surface reaction CCHCHC(O)CHC(ads) + O(ads) → CCHC(O)CHCC(ads) + OH(ads) on Mo(110); RPBE//rev-vdW-DF2; activation barrier from the separately adsorbed reactants 2.08 eV
HfF$_4$ (100), reaction HfH2* + F* + SiH4(g) → HfH3* + SiH3F(g) at a top Hf atom (originally bonded to 6 F), surface area of 1.52 nm² per cell; ωB97M-V//r2SCAN+rVV10 (remark: not checked against measurements); reaction energy of the ligand's uptake 1.06 eV
rhombohedral Bi$_2$Te$_3$ (R-3m, rhombohedral), C interstitial, best-case growth conditions for incorporation, μ_C = 0 eV with the elemental standard state as zero; r2SCAN+rVV10 with HSE06 band edges (remark: a lower state may be missing; not checked against measurements); formation energy with Fermi level at valence band top (charge +4) 3.60 eV; formation energy with Fermi level at valence band top (charge +3) 3.71 eV; formation energy with Fermi level at valence band top (charge +2) 3.86 eV; formation energy with Fermi level at valence band top (charge +1) 4.44 eV; formation energy with Fermi level at valence band top (charge 0) 4.86 eV; formation energy with Fermi level at valence band top (charge -1) 4.99 eV
amorphous Ga-Zn mixed oxide with a molar Ga-to-Zn ratio of 1:1, O atom (bonded to 1 Ga and 3 Zn; 2.99 Å from the defect) at interstitial H (charge +1; as a hydroxyl; nearest metals Ga at 2.4 Å, Ga at 2.6 Å, Zn at 2.6 Å, Zn at 2.6 Å and Zn at 2.6 Å); r2SCAN (remark: such values missed their lab check; a learned potential made the glass; includes a lasting rearrangement of the glass); quadrupole coupling C_Q of ¹⁷O 3.44 MHz; field-gradient asymmetry η 0.48
adsorbate-free amorphous Al$_2$O$_3$, reaction Hf(NMe2)4 → Hf(NMe2)3* + NMe2* (Hf(NMe2)4 = tetrakis(dimethylamido)hafnium) at a full inhibitor layer of (dimethylamino)trimethylsilane (bound by SiMe3(NMe2) → SiC4H12N* + CH3*; 0.9 per nm²), 1.11 nm² periodic slab, gas held at 10 Pa; transition-state theory on rev-vdW-DF2//r2SCAN+rVV10 (remark: not checked against measurements; an unconfirmed saddle; one patch of a glass that a learned potential made; with estimated vibrations); log10 of the rate constant of the reaction from the adsorbed state in s⁻¹ (250 °C) -6.9
[VF$_3$(OH)(H$_2$O)$_2$] in aqueous solution, geometry: octahedral, multiplicity: 2; ωB97M-V/SMD//B3LYP-D4 with 12 explicit outer waters (remark: a species often fell apart among outer waters); total intrinsic atomic orbital charge on the outer waters 0.27 e
pristine W(110), N atom (bonded to C and N, and to W of the surface) of intact adsorbed 1,2,4-triazole, adsorbate coverage of 0.88 per nm²; RPBE ΔSCF on r2SCAN+rVV10 geometries (remark: not checked against measurements); core-level N 1s binding-energy shift (relative to N bonded to C and N in gaseous triazole, after adding the adsorbate-free surface's work function) -2.26 eV
dissociative electron capture by gaseous TaHCl$_4$ to give TaHCl$_3$⁻ and atomic chlorine; ωB97M-V//ωB97X-D3(BJ) (remark: not checked against measurements); thermochemical threshold energy at 0 K 2.15 eV
BaCuBi (P63/mmc), r2SCAN structure; r2SCAN (remark: without dispersion, so weakly bound layers or chains may lie too far apart; its Fermi surface is small, so slight doping could change this greatly; it has a gap, or nearly one, in some functional, so may be no metal); product ρλ of resistivity and mean free path (constant mean free path, along a) 844 ×10⁻¹⁶ Ω m²; product ρλ of resistivity and mean free path (constant mean free path, along c) 1990 ×10⁻¹⁶ Ω m²; product ρλ of resistivity and mean free path (constant mean free path, from the conductivity's mean over directions) 1040 ×10⁻¹⁶ Ω m²
polar dissociation of an isolated C$_2$F$_3$I molecule by electron impact to isomerized CFICF⁺ and F⁻, parent molecule: trifluoroiodoethylene; r2SCAN-D4//ωB97X-D3(BJ) (remark: not checked against measurements); thermochemical threshold energy at 0 K 10.97 eV
bare NiAl(110), Zr atom (bonded to 4 N, and to Ni of the surface) of intact adsorbed Zr(NMe2)4, coverage 1.08 per nm²; r2SCAN ΔSCF on r2SCAN+rVV10 geometries (remark: not checked against measurements; less sure for a transition metal in a compound); core-level Zr 3d5/2 binding-energy shift (relative to Zr bonded to 4 N in gaseous Zr(NMe2)4, after adding the adsorbate-free surface's work function) -0.07 eV; initial-state part of the Zr 3d5/2 shift (relative to Zr bonded to 4 N in gaseous Zr(NMe2)4, after adding the adsorbate-free surface's work function) 2.24 eV; final-state (screening) part of the Zr 3d5/2 shift (relative to Zr bonded to 4 N in gaseous Zr(NMe2)4, after adding the adsorbate-free surface's work function) -2.31 eV
amorphous In-Ga-Zn oxide (In:Ga:Zn = 10:1:1), In atom (bonded to 6 O at 2.15 to 2.32 Å), defect-free, quenched sample 3; HSE06 on r2SCAN geometries (remark: such values missed their lab check, which had only other elements; a learned potential made the glass); quadrupole coupling C_Q of ¹¹⁵In 85 MHz
wurtzite ZnO (P6$_3$mc, hexagonal), Au replacing Zn; DD-RSH-CAM (remark: a further charge may be stable; this method missed its lab check); highest stable charge 3 e; lowest stable charge -1 e
gas-phase dissociative ionization e⁻ + SiPhF3 → SiPhF2⁺ + F + 2 e⁻; ωB97M-V//ωB97X-D3(BJ) (remark: not checked against measurements); thermochemical threshold energy at 0 K 13.99 eV
amorphous HfO$_2$ film surface with an areal OH density of 6.7/nm², reaction O-H* + SiPh(OMe)3 → O-SiPh(OMe)2* + MeOH (SiPh(OMe)3 = trimethoxy(phenyl)silane), 1.19 nm² periodic slab, gas held at 10 Pa; transition-state theory on HSE06-D3(BJ)//r2SCAN+rVV10 (remark: r2SCAN+rVV10 missed its lab check on sticking probabilities; includes a surface proton's move; one patch of a glass that a learned potential made; the saddle covers only part of the step); Arrhenius activation energy of the reaction from the adsorbed state (250 °C) 0.73 eV; log10 of the rate constant of the reaction from the adsorbed state in s⁻¹ (250 °C) 6.1
SiO$_2$ (amorphous, Si:OH = 6:1, model formula Si$_{36}$O$_{75}$H$_6$), one H2O molecule, one amorphous cell, at its Si7O7 ring bottleneck, nearest atom 1.8 Å from the center in the gas-free matrix, minimum penetrant–matrix distance H–O 1.76 Å; PBE0-D3(BJ) on r2SCAN+rVV10 geometries (remark: not checked against measurements; the glass is a bond-switching model; a lower path may be missing); barrier to permeation (highest point of the easiest path through the glass, relative to the free gas) 0.64 eV; barrier to diffusion (highest point of the easiest path through the glass, relative to the lowest site) 1.32 eV
InGaZnO$_4$ (P2/m, monoclinic), Pt replacing Ga, Ga and Zn ordered in rows, charge 0, spin 1/2, about Cs symmetry, nucleus: Ga with 5 O at 1.88 to 2.14 Å, 5.46 Å from the atom with the most spin; HSE06 (remark: the isotropic part lacks core polarization); principal ⁶⁹Ga hyperfine value (smallest in size) 7.09 MHz; principal ⁶⁹Ga hyperfine value (middle in size) 7.10 MHz; principal ⁶⁹Ga hyperfine value (largest in size) 8.42 MHz
amorphous In-Ga-Zn oxide (In:Ga:Zn = 4:2:3), O atom (bonded to 1 In, 1 Ga and 2 Zn; 3.88 Å from the defect) at an O vacancy holding two H (charge 0; as two H on metals; the missing O was bonded to 3 In; nearest metals In at 2.0 Å, In at 2.2 Å, In at 2.3 Å, Ga at 3.0 Å and Zn at 3.1 Å); LAK on r2SCAN geometries (remark: such values missed their lab check; a learned potential made the glass); quadrupole coupling C_Q of ¹⁷O 3.68 MHz
single V atom on S-deficient freestanding monolayer 1T-SnS$_2$, one S atom removed from the top surface; rev-vdW-DF2 on r2SCAN+rVV10 geometries (remark: not checked against measurements; a trap on the path costs more to leave; from below, a trap on the path costs more to leave; assumes that the spin changes freely); barrier to pass through the sheet from where it lands (from above) 1.18 eV; barrier to pass through the sheet from where it lands (from below) 1.56 eV
amorphous multicomponent oxide with In, Ga and Zn cations in a mole ratio of 3:1:1, In atom (with a share of the trapped electrons; neighbours O at 2.12, 2.12, 2.23, 2.33 and 2.64 Å; nearest metal In at 2.78 Å; 3.52 Å from the defect) at interstitial H (charge -1; as a hydroxyl; nearest metals Zn at 2.5 Å, Ga at 2.5 Å, Zn at 2.5 Å, In at 2.6 Å and In at 2.8 Å); HSE06 on r2SCAN geometries (remark: such values missed their lab check, which had only other elements; a learned potential made the glass; it may ionize in a larger cell; metals trap two of the electrons, and in HSE06 such forms are almost never as stable as charge +1; includes a lasting rearrangement of the glass); quadrupole coupling C_Q of ¹¹⁵In -273 MHz; field-gradient asymmetry η 0.35
gas-phase dissociation BH2(SiMe3)⁻ → BH2⁻ + SiMe3; ωB97M-V//ωB97X-D3(BJ) (remark: not checked against measurements; a ground state's spin is unsure); dissociation energy at 0 K 4.15 eV
bare TiN(100), reaction WCl5 → WCl4* + Cl* at a full inhibitor layer of aniline (bound by aniline → C6H6N* + ½ H2; 4.5 per nm²), 1.78 nm² cell; r2SCAN+rVV10 (remark: not checked against measurements; the top may be a constrained point on the way into the layer); transition-state energy (relative to the separated reactants) 0.69 eV; shift of the transition-state energy by the inhibitor (inhibited less uninhibited surface, each at its best site) 5.58 eV
gas-phase reaction AlCl3(NCMe) → AlCl3 + MeCN, NCMe: acetonitrile; ωB97M-V//PBE0-D3(BJ) (remark: this method missed its lab check); bond dissociation enthalpy at 298 K 116.8 kJ/mol; Gibbs energy of reaction at 298 K and 1 bar 75 kJ/mol; Gibbs energy of reaction at 500 K and 1 bar 44 kJ/mol; Gibbs energy of reaction at 700 K and 1 bar 13 kJ/mol
gas-phase ion-pair formation e⁻ + EtCOMe → CH3CHC(O)CH3⁺ (rearranged) + H⁻ + e⁻, parent molecule: 2-butanone; B2GP-PLYP-D3(BJ)//ωB97X-D3(BJ) (remark: not checked against measurements); thermochemical threshold energy at 0 K 10.18 eV
surface decomposition of Rh(CH$_2$CHCHCH$_2$)* to Rh* + CH$_2$CHCHCH$_2$* over Rh(111); rev-vdW-DF2 (remark: this method puts whole depositions too far uphill); reaction energy (each species adsorbed separately) 0.13 eV
clean Si(001)-2×1, with its top layer of Ge, reaction Te (adatom) + Ge (top layer) → Te (top layer) + Ge (adatom) (incorporation of an adatom), in-plane supercell area of 2.36 nm²; r2SCAN+rVV10 (remark: includes a rearrangement of the surface); mean length of the Te atom's bonds to the host (in the top layer) 2.68 Å
Si$_{0.5}$Ge$_{0.5}$(100)-(2×1) with one H per dimer atom, after substituting Cl for 6.5 H per nm², removal of one surface atom as SiCl(g), surface area of 1.23 nm² per cell; HSE06//r2SCAN+rVV10 (remark: not checked against measurements; an upper bound; one random arrangement of the alloy); removal energy (at the easiest site found, with any ligands taken from the surface) 5.25 eV
amorphous multicomponent oxide with In, Ga and Zn cations in a mole ratio of 4:1:1, O atom (bonded to 1 In, 1 Ga and 1 Zn; 3.30 Å from the defect) at interstitial H (charge +1; as a hydroxyl; nearest metals In at 2.7 Å, Ga at 2.7 Å, In at 2.7 Å, In at 2.8 Å and In at 2.9 Å); r2SCAN (remark: such values missed their lab check; a learned potential made the glass); quadrupole coupling C_Q of ¹⁷O 5.52 MHz; field-gradient asymmetry η 0.49
zinc-blende GaP (F-43m), H on P's site, charge +2, H relaxed off the site, no free-carrier scattering, 1e20 defects/cm³; PBEsol (partly with r2SCAN force constants) + T-matrix and Boltzmann transport (remark: the same calculation in r2SCAN missed its lab check on dopants that give free carriers; the defect's scattering is probably a little low; rough, as an atom is too loosely held to be harmonic); lattice thermal conductivity at 300 K (with only the defect's force-constant change) 20.4 W/(m K)
pristine Ru(0001), adsorbed product of the step MoO2Cl2 → MoO2Cl* + Cl*, adsorbate coverage of 0.99 per nm²; r2SCAN on r2SCAN+rVV10 geometries (remark: the product may have lower forms); work function with the adsorbate 5.28 eV
amorphous In-Ga-Zn oxide (In:Ga:Zn = 1:3:2), Zn atom (bonded to 5 O; 3.80 Å from the defect) at interstitial H (charge +1; as a hydroxyl; nearest metals Zn at 2.4 Å, Zn at 2.5 Å, In at 2.6 Å, Zn at 2.7 Å and Zn at 3.0 Å); HSE06 on r2SCAN geometries (remark: such values missed their lab check; a learned potential made the glass); quadrupole coupling C_Q of ⁶⁷Zn 21.1 MHz
B2 RuSi; RPA@PBEsol//rev-vdW-DF2 (remark: not checked against measurements); energy of formation -0.61 eV/atom; vs observed: RuSi (phase not stated): formation enthalpy -84.5 kJ/mol (298 K)